Calculated properties

## unsupported 16-cation-layer HfO<sub>2</sub> (112) slab cleaved from the tetragonal P42/nmc phase, indices based on a 3.6 × 3.6 × 5.2 Å unit cell, bare surfaces, symmetry preserved
r2SCAN on r2SCAN+rVV10 geometries results
remark: not checked against measurements; keeps its phase only while its symmetry is held
γ<sub>surf</sub> (mean of both faces): 1.8 J/m2
energy difference E − E<sub>m</sub> (m: bulk monoclinic P21/c phase): 408.3 meV per cation
absolute vacuum-level difference between the two surfaces: 0.00 eV

## zincite (zinc monoxide), F<sub>O</sub> defect, lowest formation energy configuration for each q
DFT-r2SCAN results
remark: not checked against measurements
trace of the relaxation volume tensor for q = +1, E<sub>F</sub> at the VBM: 6.1 Å3
charge-state +1 relaxation volume, Fermi level pinned to the conduction band edge: 7.7 Å3
rate of change of the formation energy with equibiaxial tensile strain in (001), charge +1, Fermi level at the top of the valence band: -72 meV/%
dE^f/dε under [100] uniaxial tension, charge state +1, E<sub>F</sub> = E<sub>V</sub>: -19 meV/%

## surface reaction CCHCHCHC_ads → CHCHCHC_ads + C<sub>ads</sub> over Ru(10-11)
harmonic transition-state theory on r2SCAN+rVV10//rev-vdW-DF2 results
remark: the same calculation in rev-vdW-DF2 missed its lab check on barriers
log10 of the forward rate constant in s⁻¹ at 200 °C: -1.5
log10 of the forward rate constant in s⁻¹ at 300 °C: 1.1
log10 of the forward rate constant in s⁻¹ at 400 °C: 2.9
log10 k<sub>b</sub> (s⁻¹ per site, unit coverages) at 300 °C: -5.0

## gaseous Si(NHtBu), name: (tert-butylamido)silicon
CCSD(T)//ωB97X-D3(BJ) results
remark: not checked against measurements
ionization energy without geometry relaxation: 6.39 eV
adiabatic ionisation energy: 6.28 eV

## the gas-phase ion-pair formation e⁻ + SiMe2F → SiMe2⁺ + F⁻ + e⁻
B2GP-PLYP-D3(BJ)//ωB97X-D3(BJ) results
remark: not checked against measurements
0 K thermochemical limit for the reaction: 9.83 eV

## gas-phase reaction Ti(NMe2)4(NHMe2) → Ti(NMe2)4 + HNMe2
ωB97M(2)//PBE0-D3(BJ) results
remark: not checked against measurements; a ligand is only loosely held
enthalpy of bond dissociation at 298 K: 21.1 kJ/mol

## Cl<sub>2</sub> on the fluorinated β-Ga<sub>2</sub>O<sub>3</sub>(010) surface carrying 2.9 terminal and 8.7 bridging F atoms per nm², molecular adsorption, coverage 0.73 nm⁻²
r2SCAN+rVV10 results
remark: the surface is metastable, as it has a lower form
shortest bond from adsorbate Cl to surface Ga: 2.58 Å
largest Cl-Cl bond length change upon adsorption: 0.021 Å

## Si(100)-(2×1), with one H on each dimer atom, reaction Si-H* + AcOH → Si-OAc* + H2 (AcOH = acetic acid), 1.18 nm² cell
HSE06-D3(BJ)//r2SCAN+rVV10 results
remark: not checked against measurements
reaction energy from the separated reactants to the adsorbed products: -0.69 eV
reaction energy from the separated reactants to the separated products: -0.61 eV
energy cost of desorbing the volatile by-product: 0.07 eV